GGA-PBEsol gives Ag2CuIn (space group P3m1) (+0.75% biaxial strain in the (0001) plane) (remark: doubtful: the k-mesh, or the interpolation on it, may be too coarse) a density of states N(E) averaged over approximately E_F ± 0.2 eV of 0.306 states/eV per atom.
rev-vdW-DF2 gives CrS4Ta (space group P-6m2) a density of states N(E) averaged over approximately E_F ± 0.2 eV of 0.427 states/eV per atom, an arithmetic mean of the Voigt and Reuss shear moduli of 31.49 GPa, an E_Hill of 79.34 GPa, a c11 of 194.9 GPa, a c12 of 61.53 GPa and a c13 of 9.17 GPa.
GGA-PBEsol predicts that Li3Hg (space group Fm-3m) (+1.6% biaxial strain in the (110) plane, other dimensions held) has a density of states N(E) averaged over approximately E_F ± 0.2 eV of 0.421 states/eV per atom, a mean carrier speed at the Fermi energy of 7.876 10⁵ m/s, an E_strain of 1.494 meV/atom and an average in-plane stress (tensile positive) of 0.965 GPa.
GGA-PBE gives Al2CHf4N (space group P-3m1) (under biaxial strain of +1% in the (0001) plane) a density of states N(E) averaged over approximately E_F ± 0.2 eV of 0.354 states/eV per atom.
RPBE gives MnO4Os (space group Cmmm) (remark: doubtful: it relaxed to a cell whose proportions differ from the given one's by over 8%) a density of states N(E) averaged over approximately E_F ± 0.2 eV of 0.483 states/eV per atom, a spin polarisation of the electronic states near the Fermi level of 11.35 % and a highest spin moment of any atom of 3.226 Bohr magnetons.
GGA-PBE predicts that NbWMo2 (space group Cmm2) (+1.5% uniaxial strain along [100]) has a density of states N(E) averaged over approximately E_F ± 0.2 eV of 0.495 states/eV per atom, a mean carrier speed at the Fermi energy of 6.761 10⁵ m/s, an E_strain of 4.126 meV/atom and a uniaxial tensile stress (negative in compression) of 5.154 GPa.
GGA-PBEsol predicts that SnYZn (space group Ima2) (same cell size and shape as LaZnSn) has a density of states N(E) averaged over approximately E_F ± 0.2 eV of 0.541 states/eV per atom.
rSCAN gives ordered TiVSi1.5Ge0.5 (space group Pm) (ε_[100] = -2.4%, uniaxial) a density of states N(E) averaged over approximately E_F ± 0.2 eV of 0.644 states/eV per atom.